Pr3WO6(BO3) (P6_3, No. 173) by DFT-r2SCAN (remark: 4f levels left out) -> energy above hull (E_hull) 0.0 meV per atom, density 6.80 g/cc, SOC-corrected formation energy -3.233 eV per atom
ZnPO3F (P-1, No. 2) by DFT-r2SCAN -> energy separation ΔE to the next valence band 0.10 eV
SrNi3Si2 (P63/mmc) by DFT-r2SCAN -> average partial charge on strontium by Bader partitioning 1.36 e, average partial charge on nickel by Bader partitioning -0.49 e, average partial charge on silicon by Bader partitioning 0.06 e
RuRhGaGe (F-43m) by DFT-r2SCAN -> ε_2 at 0.5 eV excluding the intraband (Drude) term 97, ε_2 at 0.75 eV excluding the intraband (Drude) term 45, ε_2 at 1 eV excluding the intraband (Drude) term 35, ε_2 at 1.25 eV excluding the intraband (Drude) term 27, ε_2 at 1.5 eV excluding the intraband (Drude) term 22, ε_2 at 2 eV excluding the intraband (Drude) term 18
Sr2IrAuIn4 (Amm2, No. 38) by DFT-r2SCAN -> bulk modulus K 55 GPa
Ag3Ga (Imm2, No. 44) by DFT-r2SCAN -> average partial charge on silver by Bader partitioning -0.08 e, average partial charge on gallium by Bader partitioning 0.24 e
Mn2NbSe6 (C2/m, No. 12) by r²SCAN+rVV10 -> calculated VBM–CBM gap 0.00 eV
Bi2Cu2ZrO4Se2 (I4/mmm) by DFT-r2SCAN -> B/G ratio 2.19, speed of longitudinal sound waves 4.68 km/s, transverse sound velocity 2.49 km/s, mean sound velocity v_m 2.78 km/s, Debye characteristic temperature 333 K, κ_ph,min 0.87 W/(m K)